Compound, Symmetry, System, Method, Remark, Substitution energy [eV]
Si2GeSn, "Pmm2, #25", "arsenic substitutional on tin (next to 2 Ge and 2 Sn), 1 in 8", r2SCAN, -, 0.00
MoSeTe, Imm2, "As substituting for Se (site 2 of 2), 1 in 8", r²SCAN+rVV10, -, 1.40
Ti3Si, "Pm-3n, #223", "hafnium substitutional on titanium, 1 in 24", r²SCAN+SOC, -, 0.38
ZnHg5Te6, "P3m1, #156", "silver substitutional on mercury (site 3 of 5), 1 in 15", r²SCAN+SOC, -, 0.43
InMg3, "P6_3/mmc, #194", "germanium substitutional on indium, 1 in 12", vdW-DF2, doubtful: it includes the strain energy of another functional's geometry, -0.03
Pd3In7, Im-3m, "Ni substituting for Pd, 1 in 12", BEEF-vdW, doubtful: it includes the strain energy of another functional's geometry, 0.83
CsCl-type cobalt monosilicide, -, "zinc substitutional on cobalt, 1 in 16", r²SCAN+rVV10, doubtful: it includes the strain energy of another functional's geometry, 3.49
LaPd4ZnAl2, R-3m, "Ga substituting for Zn, 1 in 4", OFR2, doubtful: it includes the strain energy of another functional's geometry, -0.11
Sn2Pd3S2, "I2_13, #199", "bismuth substitutional on tin, 1 in 8", HSE06, -, 0.14
Ta3Al2C, P4132, "Sc substituting for Ta, 1 in 12", LDA, doubtful: it includes the strain energy of another functional's geometry, -0.01
FeSi2, P4/mmm, "Ir substituting for Si, 1 in 16", PET-OMat-S (machine-learned potential), -, 0.58
PtRu6Nb5, "C2/m, #12", "zirconium substitutional on niobium (site 3 of 3), 1 in 10", vdW-DF-C09, doubtful: it includes the strain energy of another functional's geometry, -0.77
Al5GaAs5Sb, "P3m1, #156", "tellurium substitutional on antimony, 1 in 4", rev-vdW-DF2, doubtful: it includes the strain energy of another functional's geometry, 0.03
AgAlS2 (silver aluminium sulfide), "P3m1, #156", "lithium substitutional on silver, 1 in 9", MS1, doubtful: it includes the strain energy of another functional's geometry, -2.27
Rb2SiS3, "C2/m, #12", "potassium substitutional on rubidium (5-fold site), 1 in 12", r²SCAN+rVV10, -, 0.09
MnZnSiO5, "P-1, #2", "iron substitutional on manganese (site 1 of 2), 1 in 4", HSE06, not the ground state; doubtful: it includes the strain energy of another functional's geometry, 1.33
Ta2Hf2Se7Te, "Pm, #6", "bismuth substitutional on selenium (site 5 of 7), 1 in 14", r²SCAN+D3(BJ), -, 2.47
SrLaAg10, Pmmm, "Pd substituting for Ag (site 2 of 5), 1 in 20", r2SCAN, -, -0.52
Bi6TeO12, "R-3, #148", "phosphorus substitutional on oxygen (next to 1 Te), 1 in 24", SevenNet-l3i5 (machine-learned potential), -, 3.67
InSbTe2, "P4/mmm, #123", "silicon substitutional on antimony, 1 in 8", r²SCAN+SOC, doubtful: it includes the strain energy of another functional's geometry, 0.88
Fe2Zr3Si3, "Cmcm, #63", "tin substitutional on silicon (next to 2 Fe and 7 Zr), 1 in 18", PET-MAD-S 1.6 (machine-learned potential), -, 1.24
TiMo3Te8, Pmm2, "I substituting for Te (site 3 of 4), 1 in 16", r²SCAN+rVV10, -, -0.65
La2AsTe, "R3m, #160", "bromine substitutional on tellurium, 1 in 13", HSE06, doubtful: it includes the strain energy of another functional's geometry, 0.12
GaLiSi2O6, "C2/c, #15", "germanium substitutional on silicon, 1 in 8", r2SCAN, doubtful: the cell isn't fully relaxed, 3.85